Computed values

hexagonal La2O3 in P-3m1, Mn on La's site, charge +1, spin 3/2, about Cs symmetry, nucleus: La with 7 O at 2.35 to 2.71 Å, 4.02 Å from the atom with the most spin, mean of 2 alike by PBEsol on HSE06 geometries (remark: hardly checked against measurements for such a metal; this charge is never the stable one; the isotropic part lacks core polarization) -> A_iso(¹³⁹La) 9.55 MHz, b(¹³⁹La) (A∥ = a_iso + 2b) 1.07 MHz
monoclinic hafnium dioxide, Ta(Hf)–La(Hf) pair, charge -1, spin 1/2, about C1 symmetry, nucleus: La with 7 O at 2.25 to 2.45 Å, part of the defect, 3.35 Å from the atom with the most spin by PBEsol on HSE06 geometries (remark: hardly checked against measurements for such a metal; the isotropic part lacks core polarization) -> A_iso(¹³⁹La) -0.66 MHz, b(¹³⁹La) (A∥ = a_iso + 2b) 0.50 MHz